Relaxed structures from a DFT study of interstitial Au at the 30° Shockley partial in Si (Fd-3m)

They can include metastable forms and reference structures, such as a clean host or a free molecule. Learned potentials proposed many of the starting structures, and made any amorphous part.

The defect in the perfect supercell (AuSi576, charge +1), relaxed in r2SCAN:
577
Lattice="20.0042 -18.8602 0 20.0042 18.8602 0 0 0 15.3993" pbc="T T T"
Si 20.012 -16.489 0
Si 22.234 -15.711 0
Si 15.558 -13.352 0.001
Si 22.227 -13.355 0
Si 17.782 -12.569 0.001
Si 24.449 -12.574 0.001
Si 11.112 -10.211 0
Si 17.78 -10.213 0
Si 24.444 -10.217 0.001
Si 13.335 -9.428 0
Si 20.003 -9.429 0
Si 26.666 -9.434 0.002
Si 13.335 -7.071 0
Si 20 -7.073 0
Si 26.645 -7.076 0.009
Si 8.892 -6.285 0
Si 15.557 -6.287 0
Si 22.221 -6.286 0
Si 28.858 -6.277 0.035
Si 8.893 -3.929 0
Si 15.558 -3.93 0
Si 22.223 -3.93 -0.001
Si 28.866 -3.92 0.004
Si 4.452 -3.144 0
Si 11.115 -3.144 0
Si 17.78 -3.145 -0.001
Si 4.447 -0.787 0
Si 11.114 -0.787 0
Si 17.781 -0.789 -0.001
Si 24.446 -0.785 -0.001
Si 31.099 -0.762 0.004
Si 37.805 -0.759 0
Si 0.019 0.016 0.001
Si 6.669 -0.003 0
Si 13.337 -0.003 -0.001
Si 20.003 -0.002 0
Si 26.667 0.004 -0.001
Si 33.319 0.032 0.035
Si 6.665 2.353 0
Si 13.336 2.354 0
Si 20.005 2.354 0
Si 26.67 2.361 -0.001
Si 33.334 2.384 0.009
Si 8.888 3.133 0
Si 15.56 3.135 -0.001
Si 22.226 3.142 0
Si 35.564 3.152 0.002
Si 8.881 5.487 0
Si 15.563 5.492 0
Si 22.229 5.499 0.001
Si 28.894 5.505 -0.001
Si 11.104 6.263 0
Si 17.785 6.279 0.004
Si 24.45 6.287 0
Si 31.115 6.292 0
Si 11.094 8.616 -0.001
Si 17.791 8.636 0.007
Si 24.452 8.644 0.001
Si 20.012 9.424 0.003
Si 26.674 9.431 0
Si 20.014 11.781 0.007
Si 26.675 11.788 0.001
Si 22.235 12.572 0.004
Si 22.235 14.929 0
Si 35.705 -3.831 0.077
Si 13.291 11.62 0.078
Si 15.699 12.475 0.087
Si 18.896 -15.712 1.926
Si 18.892 -13.355 1.926
Si 25.558 -13.361 1.926
Si 14.446 -12.568 1.926
Si 21.115 -12.572 1.926
Si 14.447 -10.212 1.925
Si 21.112 -10.216 1.925
Si 27.778 -10.222 1.925
Si 10.002 -9.427 1.925
Si 16.669 -9.428 1.925
Si 23.334 -9.431 1.926
Si 10.002 -7.07 1.925
Si 16.668 -7.071 1.925
Si 23.325 -7.074 1.928
Si 29.985 -7.084 1.942
Si 12.224 -6.286 1.925
Si 18.89 -6.287 1.925
Si 25.543 -6.286 1.933
Si 5.562 -3.929 1.925
Si 12.225 -3.929 1.924
Si 18.891 -3.93 1.924
Si 25.547 -3.929 1.926
Si 32.245 -3.941 1.887
Si 7.783 -3.143 1.925
Si 14.447 -3.145 1.924
Si 21.113 -3.144 1.924
Si 27.766 -3.137 1.931
Si 1.119 -0.782 1.928
Si 7.78 -0.787 1.925
Si 14.447 -0.788 1.924
Si 21.114 -0.787 1.925
Si 27.775 -0.78 1.927
Si 34.455 -0.762 1.942
Si 3.341 0.002 1.926
Si 10.003 -0.003 1.925
Si 16.67 -0.004 1.924
Si 23.335 0 1.924
Si 29.994 0.014 1.931
Si 36.683 0.007 1.929
Si 3.336 2.359 1.926
Si 10.001 2.353 1.925
Si 16.672 2.352 1.925
Si 23.337 2.357 1.925
Si 30.001 2.37 1.926
Si 36.678 2.365 1.925
Si 5.558 3.142 1.926
Si 12.225 3.135 1.926
Si 18.894 3.138 1.926
Si 25.559 3.145 1.924
Si 32.222 3.16 1.933
Si 12.223 5.491 1.928
Si 18.896 5.495 1.928
Si 25.561 5.502 1.925
Si 32.226 5.514 1.928
Si 7.777 6.281 1.926
Si 14.451 6.262 1.932
Si 21.118 6.283 1.926
Si 27.782 6.289 1.924
Si 14.457 8.615 1.939
Si 21.121 8.64 1.928
Si 27.784 8.646 1.925
Si 9.998 9.419 1.928
Si 16.681 9.402 1.942
Si 23.342 9.429 1.926
Si 23.345 11.786 1.929
Si 18.922 12.572 1.943
Si 25.566 12.574 1.926
Si 18.923 14.931 1.939
Si 21.14 15.721 1.932
Si 32.209 -6.313 1.952
Si 34.47 -3.117 1.952
Si 16.716 11.755 2.044
Si 15.558 -13.355 3.85
Si 17.779 -10.214 3.85
Si 24.445 -10.218 3.85
Si 13.335 -9.427 3.85
Si 13.335 -7.071 3.85
Si 15.557 -6.286 3.849
Si 8.893 -3.929 3.85
Si 15.558 -3.929 3.849
Si 22.22 -3.93 3.85
Si 28.895 -3.93 3.841
Si 11.115 -3.144 3.85
Si 17.78 -3.145 3.849
Si 31.124 -3.148 3.82
Si 11.114 -0.788 3.85
Si 17.781 -0.789 3.849
Si 24.445 -0.785 3.85
Si 31.119 -0.786 3.841
Si 13.336 -0.004 3.85
Si 20.003 -0.002 3.85
Si 26.669 2.361 3.85
Si 22.226 3.142 3.85
Si 24.45 6.287 3.85
Si 26.673 9.432 3.85
Si 20.006 -16.499 3.851
Si 22.229 -15.715 3.85
Si 22.225 -13.359 3.85
Si 17.781 -12.571 3.85
Si 24.448 -12.575 3.85
Si 11.112 -10.21 3.851
Si 20.001 -9.43 3.85
Si 26.668 -9.433 3.85
Si 19.997 -7.073 3.851
Si 26.659 -7.076 3.853
Si 8.892 -6.285 3.85
Si 22.218 -6.287 3.852
Si 28.879 -6.288 3.861
Si 35.573 -3.92 3.869
Si 4.457 -3.142 3.853
Si 24.441 -3.142 3.85
Si 4.45 -0.785 3.851
Si 37.792 -0.78 3.853
Si 0.006 0.004 3.852
Si 6.672 0 3.85
Si 26.666 0.004 3.851
Si 33.336 0.015 3.861
Si 6.669 2.357 3.85
Si 13.336 2.352 3.851
Si 20.005 2.355 3.851
Si 33.338 2.37 3.853
Si 8.891 3.14 3.85
Si 15.561 3.131 3.852
Si 35.563 3.148 3.85
Si 28.89 3.151 3.85
Si 8.889 5.497 3.851
Si 15.564 5.485 3.856
Si 22.228 5.499 3.851
Si 28.893 5.507 3.85
Si 11.112 6.279 3.852
Si 17.787 6.272 3.857
Si 31.114 6.295 3.852
Si 11.11 8.636 3.853
Si 17.793 8.626 3.866
Si 24.452 8.644 3.851
Si 13.333 9.418 3.851
Si 20.012 9.425 3.854
Si 13.331 11.775 3.87
Si 20.025 11.782 3.866
Si 26.674 11.788 3.851
Si 15.545 12.583 3.901
Si 22.242 12.573 3.858
Si 22.243 14.931 3.857
Si 17.792 15.724 3.851
Si 18.894 -15.714 5.775
Si 18.892 -13.357 5.775
Si 25.559 -13.361 5.775
Si 14.446 -12.57 5.774
Si 21.114 -12.573 5.775
Si 14.446 -10.213 5.774
Si 21.112 -10.216 5.774
Si 27.779 -10.219 5.774
Si 10.001 -9.425 5.775
Si 16.668 -9.429 5.775
Si 23.334 -9.431 5.774
Si 10.003 -7.069 5.775
Si 16.666 -7.072 5.774
Si 23.33 -7.074 5.775
Si 29.998 -7.076 5.78
Si 12.225 -6.286 5.775
Si 18.887 -6.287 5.774
Si 25.551 -6.287 5.776
Si 32.22 -6.288 5.781
Si 5.565 -3.929 5.777
Si 12.226 -3.929 5.774
Si 18.888 -3.931 5.774
Si 25.558 -3.93 5.77
Si 32.23 -3.931 5.751
Si 7.786 -3.143 5.776
Si 14.448 -3.145 5.774
Si 21.109 -3.144 5.773
Si 27.782 -3.142 5.767
Si 34.45 -3.135 5.78
Si 1.116 -0.784 5.776
Si 7.782 -0.786 5.775
Si 14.448 -0.788 5.775
Si 21.113 -0.787 5.774
Si 27.781 -0.785 5.772
Si 34.452 -0.778 5.78
Si 3.338 0.001 5.775
Si 10.004 -0.002 5.775
Si 16.671 -0.006 5.775
Si 23.334 0.001 5.774
Si 30.004 0 5.767
Si 36.676 0.005 5.776
Si 16.673 2.349 5.776
Si 3.335 2.358 5.775
Si 10.003 2.355 5.775
Si 23.337 2.358 5.774
Si 30.005 2.36 5.77
Si 36.675 2.362 5.775
Si 5.558 3.143 5.775
Si 12.225 3.138 5.775
Si 18.894 3.137 5.778
Si 25.558 3.146 5.774
Si 32.225 3.153 5.776
Si 12.225 5.495 5.776
Si 18.897 5.494 5.782
Si 25.561 5.503 5.774
Si 32.227 5.509 5.775
Si 7.778 6.284 5.775
Si 14.449 6.277 5.775
Si 21.118 6.283 5.777
Si 27.781 6.292 5.774
Si 14.451 8.634 5.773
Si 21.121 8.641 5.779
Si 27.784 8.648 5.774
Si 9.998 9.426 5.776
Si 16.672 9.425 5.781
Si 23.342 9.429 5.777
Si 16.676 11.783 5.805
Si 23.346 11.786 5.783
Si 18.898 12.574 5.781
Si 25.567 12.574 5.778
Si 18.903 14.931 5.773
Si 21.125 15.719 5.775
Si 20.005 -16.5 7.699
Si 22.228 -15.716 7.699
Si 15.558 -13.354 7.699
Si 22.225 -13.359 7.699
Si 17.78 -12.571 7.699
Si 24.448 -12.575 7.699
Si 11.112 -10.21 7.699
Si 17.779 -10.214 7.699
Si 24.445 -10.218 7.699
Si 13.335 -9.428 7.699
Si 20.001 -9.43 7.699
Si 26.667 -9.432 7.698
Si 13.335 -7.071 7.7
Si 19.997 -7.073 7.699
Si 26.662 -7.075 7.699
Si 8.895 -6.285 7.701
Si 15.557 -6.287 7.7
Si 22.218 -6.287 7.698
Si 28.884 -6.288 7.701
Si 8.896 -3.929 7.7
Si 15.558 -3.93 7.7
Si 22.22 -3.93 7.696
Si 28.889 -3.93 7.692
Si 35.571 -3.928 7.693
Si 4.453 -3.142 7.699
Si 11.117 -3.144 7.7
Si 17.78 -3.147 7.699
Si 24.441 -3.142 7.691
Si 31.111 -3.139 7.668
Si 4.449 -0.785 7.7
Si 11.115 -0.787 7.699
Si 17.782 -0.791 7.699
Si 24.445 -0.785 7.697
Si 31.116 -0.781 7.692
Si 37.79 -0.783 7.698
Si 0.004 0.003 7.699
Si 6.671 0 7.7
Si 13.337 -0.003 7.7
Si 20.003 -0.004 7.7
Si 26.667 0.003 7.695
Si 33.337 0.01 7.701
Si 6.669 2.357 7.699
Si 13.337 2.354 7.7
Si 20.006 2.352 7.7
Si 26.67 2.36 7.697
Si 33.339 2.367 7.699
Si 8.891 3.141 7.699
Si 15.56 3.135 7.699
Si 22.227 3.141 7.7
Si 35.562 3.149 7.698
Si 28.89 3.15 7.692
Si 8.889 5.498 7.699
Si 15.562 5.491 7.698
Si 22.23 5.498 7.7
Si 28.893 5.507 7.696
Si 11.112 6.282 7.699
Si 17.782 6.284 7.704
Si 24.451 6.286 7.7
Si 31.114 6.295 7.698
Si 11.112 8.639 7.698
Si 17.784 8.643 7.707
Si 24.454 8.643 7.7
Si 13.335 9.422 7.694
Si 20.007 9.428 7.702
Si 26.675 9.431 7.7
Si 13.337 11.779 7.693
Si 20.006 11.786 7.707
Si 26.678 11.788 7.701
Si 15.557 12.574 7.722
Si 22.23 12.574 7.704
Si 22.237 14.931 7.698
Si 17.789 15.72 7.694
Si 18.894 -15.713 9.623
Si 18.892 -13.356 9.624
Si 25.558 -13.361 9.624
Si 14.446 -12.568 9.623
Si 21.114 -12.573 9.624
Si 14.447 -10.212 9.624
Si 21.111 -10.216 9.624
Si 27.777 -10.22 9.622
Si 10.002 -9.427 9.625
Si 16.669 -9.428 9.624
Si 23.333 -9.431 9.623
Si 10.003 -7.071 9.626
Si 16.668 -7.072 9.624
Si 23.325 -7.074 9.621
Si 29.995 -7.08 9.623
Si 12.225 -6.286 9.625
Si 18.89 -6.287 9.624
Si 25.544 -6.287 9.617
Si 32.218 -6.296 9.604
Si 5.565 -3.929 9.622
Si 12.226 -3.93 9.625
Si 18.891 -3.931 9.624
Si 25.545 -3.929 9.616
Si 32.242 -3.939 9.573
Si 7.786 -3.143 9.623
Si 14.448 -3.145 9.625
Si 21.113 -3.144 9.623
Si 27.764 -3.139 9.608
Si 34.457 -3.131 9.604
Si 1.115 -0.783 9.624
Si 7.782 -0.786 9.624
Si 14.448 -0.789 9.624
Si 21.114 -0.788 9.624
Si 27.776 -0.781 9.62
Si 34.454 -0.774 9.623
Si 3.337 0.002 9.624
Si 10.004 -0.002 9.624
Si 16.671 -0.006 9.623
Si 23.336 0 9.623
Si 29.995 0.017 9.608
Si 36.677 0.008 9.621
Si 16.673 2.349 9.622
Si 3.335 2.358 9.624
Si 10.002 2.355 9.624
Si 23.338 2.357 9.624
Si 30.001 2.372 9.616
Si 36.675 2.365 9.622
Si 5.557 3.142 9.624
Si 12.225 3.139 9.624
Si 18.894 3.137 9.624
Si 25.559 3.145 9.623
Si 32.223 3.159 9.617
Si 12.224 5.496 9.624
Si 18.897 5.493 9.624
Si 25.561 5.502 9.624
Si 32.226 5.513 9.622
Si 7.777 6.283 9.623
Si 14.449 6.273 9.621
Si 21.118 6.283 9.624
Si 27.783 6.289 9.623
Si 14.452 8.629 9.613
Si 21.122 8.64 9.623
Si 27.785 8.646 9.624
Si 9.995 9.424 9.621
Si 16.669 9.43 9.632
Si 23.343 9.429 9.624
Si 23.347 11.786 9.624
Si 18.892 12.574 9.632
Si 25.567 12.574 9.624
Si 18.908 14.931 9.613
Si 21.128 15.72 9.621
Si 16.664 11.791 9.652
Si 31.073 -3.111 11.431
Si 20.006 -16.497 11.548
Si 22.229 -15.715 11.548
Si 15.558 -13.351 11.548
Si 22.225 -13.358 11.548
Si 17.782 -12.569 11.549
Si 24.447 -12.575 11.548
Si 11.113 -10.212 11.55
Si 17.78 -10.213 11.549
Si 24.442 -10.218 11.548
Si 13.336 -9.428 11.55
Si 20.003 -9.429 11.549
Si 26.664 -9.435 11.546
Si 13.336 -7.071 11.55
Si 20 -7.073 11.549
Si 26.646 -7.077 11.542
Si 15.558 -6.287 11.55
Si 22.221 -6.287 11.549
Si 28.863 -6.288 11.535
Si 8.893 -3.929 11.549
Si 15.559 -3.93 11.549
Si 22.222 -3.93 11.548
Si 28.866 -3.929 11.532
Si 35.583 -3.904 11.521
Si 4.458 -3.142 11.546
Si 11.115 -3.145 11.549
Si 17.781 -3.145 11.549
Si 24.443 -3.142 11.545
Si 4.449 -0.785 11.548
Si 11.114 -0.788 11.549
Si 17.782 -0.789 11.549
Si 24.445 -0.785 11.548
Si 31.107 -0.758 11.531
Si 37.789 -0.775 11.545
Si 0.005 0.006 11.549
Si 6.671 0 11.549
Si 13.337 -0.004 11.549
Si 20.003 -0.002 11.549
Si 26.666 0.004 11.546
Si 33.33 0.03 11.535
Si 6.668 2.356 11.549
Si 13.336 2.352 11.548
Si 20.005 2.355 11.55
Si 26.67 2.361 11.548
Si 33.336 2.383 11.542
Si 8.89 3.139 11.548
Si 15.561 3.13 11.546
Si 22.227 3.142 11.549
Si 28.891 3.149 11.546
Si 35.564 3.153 11.546
Si 8.886 5.495 11.548
Si 15.565 5.484 11.541
Si 22.229 5.499 11.549
Si 28.894 5.506 11.548
Si 11.109 6.279 11.549
Si 17.786 6.274 11.548
Si 24.45 6.287 11.549
Si 31.116 6.292 11.549
Si 11.104 8.636 11.545
Si 17.793 8.63 11.543
Si 24.452 8.644 11.55
Si 13.332 9.406 11.531
Si 20.013 9.424 11.547
Si 26.674 9.431 11.549
Si 13.318 11.76 11.52
Si 20.021 11.781 11.543
Si 22.24 12.573 11.548
Si 22.244 14.93 11.541
Si 17.803 15.728 11.531
Si 8.892 -6.286 11.55
Si 26.675 11.788 11.55
Si 15.542 12.584 11.585
Si 32.084 -6.386 13.394
Si 32.089 -3.832 13.387
Si 34.498 -2.976 13.396
Si 14.469 8.612 13.438
Si 18.929 14.921 13.439
Si 18.902 -15.704 13.474
Si 25.553 -13.366 13.474
Si 18.895 -13.349 13.474
Si 14.447 -12.57 13.474
Si 21.118 -12.569 13.474
Si 14.446 -10.213 13.475
Si 21.114 -10.213 13.474
Si 27.763 -10.233 13.473
Si 10.002 -9.427 13.475
Si 16.669 -9.429 13.474
Si 23.336 -9.429 13.474
Si 10.003 -7.071 13.475
Si 16.668 -7.072 13.474
Si 23.33 -7.072 13.474
Si 29.882 -7.105 13.495
Si 12.225 -6.286 13.475
Si 18.89 -6.287 13.474
Si 25.551 -6.286 13.474
Si 5.562 -3.93 13.474
Si 12.226 -3.929 13.474
Si 18.891 -3.931 13.474
Si 25.553 -3.929 13.47
Si 7.783 -3.143 13.474
Si 14.448 -3.145 13.474
Si 21.112 -3.144 13.473
Si 27.773 -3.137 13.467
Si 1.117 -0.783 13.472
Si 7.78 -0.787 13.474
Si 14.448 -0.788 13.474
Si 21.114 -0.787 13.474
Si 27.776 -0.78 13.471
Si 34.44 -0.659 13.494
Si 3.339 0.001 13.473
Si 10.003 -0.003 13.474
Si 16.671 -0.005 13.474
Si 23.335 0 13.473
Si 29.997 0.008 13.467
Si 36.693 0.029 13.474
Si 3.334 2.357 13.473
Si 10.001 2.353 13.473
Si 16.672 2.352 13.474
Si 23.337 2.357 13.474
Si 30.003 2.365 13.47
Si 36.683 2.382 13.473
Si 5.556 3.139 13.474
Si 12.224 3.136 13.473
Si 18.894 3.139 13.475
Si 25.559 3.145 13.473
Si 32.225 3.153 13.474
Si 12.223 5.492 13.472
Si 18.896 5.496 13.476
Si 25.561 5.502 13.474
Si 32.227 5.509 13.474
Si 7.771 6.273 13.474
Si 14.453 6.26 13.465
Si 21.118 6.283 13.475
Si 27.782 6.29 13.473
Si 21.121 8.64 13.474
Si 27.784 8.646 13.474
Si 9.981 9.402 13.474
Si 16.688 9.406 13.47
Si 23.342 9.429 13.475
Si 16.708 11.76 13.48
Si 23.343 11.786 13.476
Si 18.921 12.564 13.47
Si 25.565 12.574 13.475
Si 21.142 15.72 13.466
Au 33.899 -5.112 14.428
Si 24.444 -3.142 15.397
Si 31.079 -3.117 15.393
Si 28.892 3.148 15.397
Si 13.347 9.304 15.378
Si 17.903 15.748 15.379
